CuAl2 (space group I4/mcm), (101) surface, C16 structure, 18.7 Å slab, relaxed in the 1×1 cell, cut between atomic planes 1.20 Å apart, with Al outermost on both sides, for the Al atom 0.66 Å below the outermost atom
functional: r²SCAN
z − z$_{bulk}$ (z along the outward surface normal): -0.13 Å
lateral atomic relaxation from the bulk-truncated position: 0.10 Å
Bader effective charge Q: 0.79 e
d$_{min}$(Al-Cu): 2.493 Å

CdS (space group F-43m), (110) slab, 18.7 Å slab model cleaved across an interlayer gap of 2.08 Å, relaxed with (1×1) periodicity, each face ending in Cd and S, S atom nearest the vacuum
functional: r²SCAN
z − z$_{bulk}$ (z along the outward surface normal): 0.14 Å
lateral atomic relaxation from the bulk-truncated position: 0.11 Å
Bader effective charge Q: -0.84 e
d$_{min}$(S-Cd): 2.461 Å

Co (space group Fm-3m), loosely packed step along the [11-2] direction on the (111) facet, Co atom coordinated by 6 atoms within 2.94 Å, non-reconstructed (132) vicinal with single-height steps separating terraces of width 4.9 Å
functional: GGA-PBEsol
outward displacement from the bulk position normal to the vicinal surface: -0.13 Å
mean bond-length relaxation (d − d$_{bulk}$)/d$_{bulk}$: -2.9 %
ε$_d$ − E$_F$ (occupied states only): -2.06 eV
magnetic moment on the atom: 1.89 Bohr magnetons

W (space group Im-3m), step running along [0-11] that results from misorientation towards (100) on the (211) surface, W atom coordinated by 13 atoms within 3.28 Å, non-reconstructed (833) vicinal with single-height steps separating terraces of width 10.0 Å
functional: GGA-PBEsol
outward displacement from the bulk position normal to the vicinal surface: 0.03 Å
mean bond-length relaxation (d − d$_{bulk}$)/d$_{bulk}$: -0.6 %
ε$_d$ − E$_F$ (occupied states only): -3.05 eV

ZnS (space group P6$_3$mc), (0001) slab, wurtzite, 18.8 Å slab relaxed in a 1×1 surface cell, cleaved between planes 2.34 Å apart, S-terminated face (opposite face Zn-terminated), outermost S atom
functional: r²SCAN
remark: may depend on the slab's thickness
z − z$_{bulk}$ (z along the outward surface normal): 0.05 Å
lateral atomic relaxation from the bulk-truncated position: 0.00 Å
Bader effective charge Q: -0.77 e
d$_{min}$(S-Zn): 2.32 Å

Ir (space group Fm-3m), step edge parallel to [1-12] between (110) terraces, Ir atom coordinated by 6 atoms within 3.25 Å, non-reconstructed (11 9 -1) vicinal with single-height steps separating terraces of width 11.1 Å
functional: GGA-PBEsol
outward displacement from the bulk position normal to the vicinal surface: -0.20 Å
mean bond-length relaxation (d − d$_{bulk}$)/d$_{bulk}$: -3.8 %
ε$_d$ − E$_F$ (occupied states only): -2.84 eV